Compound  Space group  Functional  Result
LiPdIn2  Fm-3m  r2SCAN meta-GGA  lowest optical phonon at the zone centre (negative if imaginary) 118.8 cm⁻¹
CsCl-type LiHg  Pm-3m  DFT (PBE)  density of states within about 0.2 eV of the Fermi level 0.292 states/eV per atom; mean Fermi velocity 12.21 10⁵ m/s